First-principles data

clean TiN(100) surface, reaction HfCp2Me2 → C12H15Hf* + H* (by C-H scission, with the H going to the surface's N; HfCp2Me2 = bis(cyclopentadienyl)dimethylhafnium), cell footprint 1.16 nm² by RPBE//r²SCAN+rVV10 (remark: r2SCAN+rVV10 missed its lab check on barriers) -> activation barrier (from the adsorbed state) 1.46 eV, transition-state energy (relative to the separated reactants) 1.91 eV
the gas-phase dissociative electron attachment e⁻ + Mo(NH2) → Mo⁻ + NH2 by CCSD(T)//ωB97X-D3(BJ) (remark: not checked against measurements; a structure keeps a stray imaginary mode) -> thermochemical threshold energy at 0 K 1.99 eV